Q: What does r2SCAN+rVV10 give for a one-monolayer-thick SnS nanosheet adopting the SnS structure type (at +2% biaxial strain, in a form with the polar displacement turned along the zigzag axis, on the polar form's lattice) (remark: not checked against measurements)?
A: The ΔE vs. the polar structure is 151.32 meV per 4-atom cell.

Q: What does LDA give for an SnS-type monolayer of SnSe (in a form with no polar shift, on the polar form's lattice) (remark: not checked against measurements; it has no polar well)?
A: The ΔE vs. the polar structure is 0.00 meV per 4-atom cell.